First-principles data

formula	space group	functional	result
rhombohedral Rb4KH5	R-3m, No. 166	GGA-PBEsol	single-crystal elastic constant C33 23.60 GPa; single-crystal elastic constant C44 10.66 GPa; isotropic Poisson ratio (VRH) 0.205; polycrystalline P-wave velocity 3.150 km/s; polycrystalline transverse sound velocity 1.918 km/s; elastic Debye temperature θD 215.2 K
LiNaSO4	I-4	GGA-PBEsol	single-crystal elastic constant C33 46.00 GPa; single-crystal elastic constant C44 14.46 GPa; isotropic Poisson ratio (VRH) 0.342; polycrystalline P-wave velocity 5.012 km/s; polycrystalline transverse sound velocity 2.455 km/s; elastic Debye temperature θD 343.7 K
rhombohedral ScInSe2	R3m, No. 160	GGA-PBEsol	single-crystal elastic constant C33 99.45 GPa; single-crystal elastic constant C44 24.05 GPa; isotropic Poisson ratio (VRH) 0.262; polycrystalline P-wave velocity 3.845 km/s; polycrystalline transverse sound velocity 2.183 km/s; elastic Debye temperature θD 249.7 K
MgZnGeSe4	I-4	GGA-PBEsol	single-crystal elastic constant C33 42.54 GPa; single-crystal elastic constant C44 25.49 GPa; isotropic Poisson ratio (VRH) 0.300; polycrystalline P-wave velocity 3.450 km/s; polycrystalline transverse sound velocity 1.844 km/s; elastic Debye temperature θD 208.6 K
hexagonal TaCuAl	P-62m, No. 189	GGA-PBEsol	single-crystal elastic constant C33 243.2 GPa; single-crystal elastic constant C44 120.7 GPa; isotropic Poisson ratio (VRH) 0.293; polycrystalline P-wave velocity 5.253 km/s; polycrystalline transverse sound velocity 2.842 km/s; elastic Debye temperature θD 386.4 K
CsTiO6Cl	P312	DFT-LDA	single-crystal elastic constant C33 85.45 GPa; single-crystal elastic constant C44 17.76 GPa; isotropic Poisson ratio (VRH) 0.333; polycrystalline P-wave velocity 5.291 km/s; polycrystalline transverse sound velocity 2.649 km/s; elastic Debye temperature θD 361.0 K
tetragonal ScMgPd6	P4/mmm, No. 123	GGA-PBEsol	single-crystal elastic constant C33 202.4 GPa; single-crystal elastic constant C44 85.71 GPa; isotropic Poisson ratio (VRH) 0.336; polycrystalline P-wave velocity 4.937 km/s; polycrystalline transverse sound velocity 2.454 km/s; elastic Debye temperature θD 331.6 K
Rh2PdAl3	P4/mmm	GGA-PBEsol	single-crystal elastic constant C33 224.3 GPa; single-crystal elastic constant C44 106.7 GPa; Drude plasma energy ħω_p averaged over directions 5.314 eV; ab-plane unscreened plasma frequency 4.455 eV; Drude ħω_p (c-axis component) 6.712 eV; direction-averaged resistivity scaling figure of merit (ρ0λ) 13.26 10⁻¹⁶ Ω m²
ZrWS2Te2	P3m1	rVV10	single-crystal elastic constant C33 46.62 GPa; single-crystal elastic constant C44 7.88 GPa; isotropic Poisson ratio (VRH) 0.387
rhombohedral Rb2SnTeO6	R3, No. 146	GGA-PBEsol	single-crystal elastic constant C33 71.04 GPa; single-crystal elastic constant C44 24.01 GPa; isotropic Poisson ratio (VRH) 0.288; polycrystalline P-wave velocity 4.479 km/s; polycrystalline transverse sound velocity 2.446 km/s; elastic Debye temperature θD 317.9 K
PtLi2Cu4	I4/mmm	GGA-PBEsol	single-crystal elastic constant C33 149.1 GPa; single-crystal elastic constant C44 62.21 GPa; isotropic Poisson ratio (VRH) 0.332; polycrystalline P-wave velocity 4.419 km/s; polycrystalline transverse sound velocity 2.215 km/s; elastic Debye temperature θD 311.8 K
rhombohedral Ti4Pt	R-3m, No. 166	GGA-PBEsol	single-crystal elastic constant C33 267.5 GPa; single-crystal elastic constant C44 66.11 GPa; Drude plasma energy ħω_p averaged over directions 3.672 eV; ab-plane unscreened plasma frequency 3.720 eV; direction-averaged resistivity scaling figure of merit (ρ0λ) 9.865 10⁻¹⁶ Ω m²; ρ0λ within the basal plane 9.419 10⁻¹⁶ Ω m²
rhombohedral GaAl2B2As5	R3m, No. 160	GGA-PBEsol	single-crystal elastic constant C33 203.9 GPa; single-crystal elastic constant C44 43.52 GPa; isotropic Poisson ratio (VRH) 0.248; HV (empirical estimate) 7.863 GPa; polycrystalline P-wave velocity 5.846 km/s; polycrystalline transverse sound velocity 3.382 km/s
MoAs	P-6m2	r2SCAN meta-GGA	single-crystal elastic constant C33 420.8 GPa; single-crystal elastic constant C44 153.7 GPa; highest Γ-point phonon frequency of the simulation cell 288.0 cm-1; isotropic Poisson ratio (VRH) 0.251; polycrystalline P-wave velocity 6.344 km/s; polycrystalline transverse sound velocity 3.658 km/s
rhombohedral CaLa2ZrO6	R3, No. 146	r2SCAN meta-GGA	single-crystal elastic constant C33 126.1 GPa; single-crystal elastic constant C44 56.13 GPa; isotropic Poisson ratio (VRH) 0.283; polycrystalline P-wave velocity 5.821 km/s; polycrystalline transverse sound velocity 3.201 km/s; elastic Debye temperature θD 430.8 K
TaNi2Si2	I4/mmm	GGA-PBEsol	single-crystal elastic constant C33 337.5 GPa; single-crystal elastic constant C44 90.72 GPa; isotropic Poisson ratio (VRH) 0.330; polycrystalline P-wave velocity 5.937 km/s; polycrystalline transverse sound velocity 2.992 km/s; elastic Debye temperature θD 429.4 K